First-principles data

1. ZnRuTaO6 [P42nm]: r2SCAN meta-GGA n(O 2p) per atom summed over filled states 4.9, mean energy of the filled oxygen 2p states measured from the valence band edge -3.26 eV
2. Yb₂O₂(SO₄) [C2/c]: r2SCAN meta-GGA n(Yb 5d) per atom summed over filled states 1.2, mean energy of the filled ytterbium 5d states measured from the valence band edge -3.37 eV, n(Yb 4f) per atom summed over filled states 13.1, mean energy of the filled ytterbium 4f states measured from the valence band edge -1.61 eV, n(S 3p) per atom summed over filled states 1.2, mean energy of the filled sulfur 3p states measured from the valence band edge -7.59 eV
3. Rb₄TlCu₃F₁₂ [Im3̄m]: r²SCAN+U n(Cu 3d) per atom summed over filled states 9.1, mean energy of the filled copper 3d states measured from the valence band edge -3.84 eV, n(F 2p) per atom summed over filled states 5.7, mean energy of the filled fluorine 2p states measured from the valence band edge -3.75 eV
4. Tl₂BaWF₈ [P1̄]: r²SCAN+U n(W 5d) per atom summed over filled states 3.3, mean energy of the filled tungsten 5d states measured from the valence band edge -3.87 eV, n(F 2p) per atom summed over filled states 5.6, mean energy of the filled fluorine 2p states measured from the valence band edge -4.45 eV
5. Rh₂IrSe₆ [C2/m]: r2SCAN meta-GGA n(Rh 4d) per atom summed over filled states 8.0, occupied Rh 4d band center relative to the Fermi level -3.06 eV, n(Ir 5d) per atom summed over filled states 7.7, occupied Ir 5d band center relative to the Fermi level -3.74 eV, n(Se 4p) per atom summed over filled states 4.2, occupied Se 4p band center relative to the Fermi level -4.28 eV
6. C18H34Ge4S2 [P-1]: r²SCAN+rVV10 n(Ge 4s) per atom summed over filled states 1.1, mean energy of the filled germanium 4s states measured from the valence band edge -8.83 eV, n(Ge 4p) per atom summed over filled states 2.2, mean energy of the filled germanium 4p states measured from the valence band edge -3.69 eV, n(C 2p) per atom summed over filled states 3.4, mean energy of the filled carbon 2p states measured from the valence band edge -4.79 eV
7. Y₄AlSeS₂ [P2/m]: r2SCAN meta-GGA n(Y 4d) per atom summed over filled states 2.1, occupied Y 4d band center relative to the Fermi level -3.17 eV, n(Al 3p) per atom summed over filled states 2.4, occupied Al 3p band center relative to the Fermi level -1.27 eV, n(Se 4p) per atom summed over filled states 4.6, occupied Se 4p band center relative to the Fermi level -4.72 eV
8. C₁₂H₁₂O₆P₂ [P2₁/c]: r²SCAN+rVV10 n(O 2p) per atom summed over filled states 5.0, mean energy of the filled oxygen 2p states measured from the valence band edge -3.97 eV
9. Cu(H₃PO₄)₂(H₂PO₄)₂ [P1̄]: r²SCAN+U+rVV10 n(O 2p) per atom summed over filled states 5.0, mean energy of the filled oxygen 2p states measured from the valence band edge -3.20 eV
10. CuCoFeF₆ [P4₂nm]: r²SCAN+U n(Cu 3d) per atom summed over filled states 9.2, mean energy of the filled copper 3d states measured from the valence band edge -2.38 eV, n(Co 3d) per atom summed over filled states 7.1, mean energy of the filled cobalt 3d states measured from the valence band edge -3.41 eV, n(Fe 3d) per atom summed over filled states 6.0, mean energy of the filled iron 3d states measured from the valence band edge -3.90 eV
11. Li₄CrSbO₆ [C2]: r²SCAN+U n(O 2p) per atom summed over filled states 5.2, mean energy of the filled oxygen 2p states measured from the valence band edge -2.98 eV
12. Gd₆AmO₁₂ [R3̄]: r2SCAN meta-GGA n(Gd 5d) per atom summed over filled states 1.2, mean energy of the filled gadolinium 5d states measured from the valence band edge -2.40 eV, n(Gd 4f) per atom summed over filled states 7.1, mean energy of the filled gadolinium 4f states measured from the valence band edge -2.16 eV, n(Am 6d) per atom summed over filled states 1.5, mean energy of the filled americium 6d states measured from the valence band edge -3.49 eV
13. AgZn₂BO₄ [I4̄2m]: r2SCAN meta-GGA n(Ag 4d) per atom summed over filled states 9.9, mean energy of the filled silver 4d states measured from the valence band edge -2.47 eV, n(Zn 3d) per atom summed over filled states 9.9, mean energy of the filled zinc 3d states measured from the valence band edge -5.60 eV, n(B 2p) per atom summed over filled states 1.0, mean energy of the filled boron 2p states measured from the valence band edge -6.37 eV
14. RbTaSi₃O₉ [P6̄c2]: r2SCAN meta-GGA n(O 2p) per atom summed over filled states 5.1, mean energy of the filled oxygen 2p states measured from the valence band edge -2.73 eV
15. Sr₅O₄ [I4/m]: r2SCAN meta-GGA n(O 2p) per atom summed over filled states 5.4, mean energy of the filled oxygen 2p states measured from the valence band edge -4.56 eV
16. C₁₀H₁₀O₅Pb [P1̄]: r²SCAN+rVV10 n(C 2p) per atom summed over filled states 2.6, mean energy of the filled carbon 2p states measured from the valence band edge -4.80 eV, n(O 2p) per atom summed over filled states 4.7, mean energy of the filled oxygen 2p states measured from the valence band edge -3.44 eV
17. Ba11Cd8Bi14 [C2/m]: r²SCAN+rVV10 n(Bi 6p) per atom summed over filled states 4.5, occupied Bi 6p band center relative to the Fermi level -1.99 eV
18. La₃Mg₃Ga₈ [Immm]: r2SCAN meta-GGA n(Ga 4p) per atom summed over filled states 2.3, occupied Ga 4p band center relative to the Fermi level -2.93 eV
19. Ba₃Pt₂Sn₃ [Cmcm]: r2SCAN meta-GGA n(Ba 5p) per atom summed over filled states 6.0, occupied Ba 5p band center relative to the Fermi level -13.94 eV, n(Pt 5d) per atom summed over filled states 9.2, occupied Pt 5d band center relative to the Fermi level -3.12 eV, n(Sn 5s) per atom summed over filled states 1.6, occupied Sn 5s band center relative to the Fermi level -7.21 eV
20. NaC3O3N3H3Cl [P63/mmc]: r2SCAN meta-GGA n(H 1s) per atom summed over filled states 0.5, mean energy of the filled hydrogen 1s states measured from the valence band edge -7.41 eV, n(Cl 3p) per atom summed over filled states 5.7, mean energy of the filled chlorine 3p states measured from the valence band edge -0.40 eV
21. Gd(SO4)(OH) [P21/c]: r2SCAN meta-GGA n(S 3p) per atom summed over filled states 1.2, mean energy of the filled sulfur 3p states measured from the valence band edge -6.12 eV, n(O 2p) per atom summed over filled states 4.9, mean energy of the filled oxygen 2p states measured from the valence band edge -2.62 eV
22. MgMn₂O₄ [Imma]: r²SCAN+U n(Mn 3d) per atom summed over filled states 5.0, mean energy of the filled manganese 3d states measured from the valence band edge -3.66 eV, n(O 2p) per atom summed over filled states 5.2, mean energy of the filled oxygen 2p states measured from the valence band edge -3.79 eV
23. GaSe [C2/m]: r²SCAN+rVV10 n(Ga 4s) per atom summed over filled states 1.1, mean energy of the filled gallium 4s states measured from the valence band edge -6.74 eV, n(Ga 4p) per atom summed over filled states 1.7, n(Se 4p) per atom summed over filled states 4.4, mean energy of the filled selenium 4p states measured from the valence band edge -3.18 eV
24. FeBON [P4/nmm]: r2SCAN meta-GGA n(Fe 3d) per atom summed over filled states 6.6, occupied Fe 3d band center relative to the Fermi level -3.27 eV, n(B 2p) per atom summed over filled states 1.1, occupied B 2p band center relative to the Fermi level -8.22 eV, n(O 2p) per atom summed over filled states 4.4, occupied O 2p band center relative to the Fermi level -7.03 eV
25. Bi2GaSe4Cl [C2/m]: r²SCAN+rVV10 n(Se 4p) per atom summed over filled states 4.4, mean energy of the filled selenium 4p states measured from the valence band edge -2.14 eV, n(Cl 3p) per atom summed over filled states 5.6, mean energy of the filled chlorine 3p states measured from the valence band edge -2.30 eV
26. YbCmS₃ [Cmcm]: r2SCAN meta-GGA n(S 3p) per atom summed over filled states 4.6, occupied S 3p band center relative to the Fermi level -2.06 eV
27. SrPd₉Pt₃ [C2/m]: r2SCAN meta-GGA n(Pd 4d) per atom summed over filled states 9.3, occupied Pd 4d band center relative to the Fermi level -2.37 eV, n(Pt 5d) per atom summed over filled states 8.9, occupied Pt 5d band center relative to the Fermi level -3.24 eV
28. BaAg2SiO4 [I-42m]: r2SCAN meta-GGA n(O 2p) per atom summed over filled states 5.2, mean energy of the filled oxygen 2p states measured from the valence band edge -3.79 eV
29. CaCePa₂O₈ [I4̄m2]: r2SCAN meta-GGA n(Pa 5f) per atom summed over filled states 1.5, mean energy of the filled protactinium 5f states measured from the valence band edge -1.59 eV, n(O 2p) per atom summed over filled states 4.7, mean energy of the filled oxygen 2p states measured from the valence band edge -1.89 eV
30. Bi₃OTe₃ [P6₃/m]: r²SCAN+rVV10 n(Bi 6s) per atom summed over filled states 1.9, occupied Bi 6s band center relative to the Fermi level -11.34 eV, n(Bi 6p) per atom summed over filled states 2.2, occupied Bi 6p band center relative to the Fermi level -4.11 eV, n(O 2p) per atom summed over filled states 4.8, occupied O 2p band center relative to the Fermi level -4.91 eV
31. Sr₂IrPtIn₄ [Amm2]: r2SCAN meta-GGA n(Ir 5d) per atom summed over filled states 8.3, occupied Ir 5d band center relative to the Fermi level -2.11 eV, n(Pt 5d) per atom summed over filled states 9.2, occupied Pt 5d band center relative to the Fermi level -3.22 eV, n(In 5s) per atom summed over filled states 1.3, occupied In 5s band center relative to the Fermi level -5.65 eV
32. La₂NiPt₆B [R3̄m]: r2SCAN meta-GGA n(Pt 5d) per atom summed over filled states 8.9, occupied Pt 5d band center relative to the Fermi level -3.45 eV, n(B 2p) per atom summed over filled states 2.7, occupied B 2p band center relative to the Fermi level -5.33 eV